Calculated properties

cubic molybdenum (Mo) in #229, Ni_Mo at the 1/2⟨111⟩ screw dislocation, slip vector 1/2⟨111⟩, line sense along ⟨111⟩, one defect per 8.1 Å of dislocation length by DFT (PBEsol) -> bulk value of the shortest Ni bond length 2.71 Å, Löwdin charge of Ni in the bulk 0.43 e